Computed values

When a Zn atom (neighbours O at 1.93, 1.94 and 2.07 Å; H at 1.76 Å; nearest metal In at 2.84 Å; 1.76 Å from the defect) at interstitial H (charge -1; as H on metal; nearest metals Zn at 1.8 Å, In at 1.9 Å, Zn at 2.5 Å, Ga at 2.8 Å and In at 3.1 Å) in underdense amorphous InGaZnO$_4$ of density 5.53 g/cm³ is calculated with r²SCAN (remark: such values missed their lab check; a learned potential made the glass; usually not the lowest form at this charge), the quadrupole coupling C_Q of ⁶⁷Zn is -31.1 MHz and the field-gradient asymmetry η is 0.50.